- RuNiAl2 in P4/mmm, (110) surface plane, 8.4 Å thick film: r2SCAN meta-GGA density of states within about 0.2 eV of the Fermi level 0.485 states/eV per atom
- Ti2N2O in Cmc21: MACE-MPA-0 (machine-learned potential) volume 17 Å³/atom